Calculated properties

* rhodium tantalum oxide (RhTaO₄) (#109): DD-r²SCANH with spin-orbit coupling calculated band gap 2.61 eV